First-principles data

compound, symmetry, theory, result
RuMn₄W, F-43m, r2SCAN meta-GGA, cell length a 6.570 Å
Zn₅PtLa₆, Cmmm, r2SCAN meta-GGA, cell length a 5.282 Å; cell parameter along the b axis 15.87 Å; c-axis length 7.462 Å; ρ 7.195 g/cc; mean nearest-neighbour distance 3.169 Å; minimum interatomic distance 3.142 Å